LAK on r2SCAN geometries gives a Zn atom (bonded to 4 O and 1 H; to 3 O without the defect; 2.02 Å from the defect) at an O vacancy holding one H (charge +1; as H on metal; the missing O was bonded to 1 Ga and 2 Zn; nearest metals Zn at 1.9 Å, Zn at 2.1 Å, Ga at 2.1 Å, Zn at 2.8 Å and In at 3.3 Å) in InGaZnO4 in the amorphous phase (remark: such values missed their lab check; a learned potential made the glass; includes a lasting rearrangement of the glass) a ⁶⁷Zn NQCC (C_Q) of 18.2 MHz.